crystal & system & functional & remark & result \\
\hline
Zn-on-Hf substitutional defect near the amorphous HfO2/amorphous In3GaZn2O8 heterointerface & a-HfO2 side, 2.5 Å from interface 2, site with 7 O nearest neighbors & r2SCAN & one site in one model; a metastable level in HSE06; the same calculation in HSE06 missed its lab check & transition level above valence band of amorphous In3GaZn2O8 (-1/-2) 0.34 eV \\
N-on-O substitutional defect near the amorphous Al2O3/amorphous In3GaZn2O8 heterointerface & distance from interface 1 into the amorphous In3GaZn2O8: 0.1 Å & TASK & one site in one model; a metastable level in HSE06; the glass itself may hold the carrier; includes a wider rearrangement of the stack; its depth differs with its charge; the same calculation in HSE06 missed its lab check & transition level above valence band of amorphous In3GaZn2O8 (+2/+1) 1.49 eV \\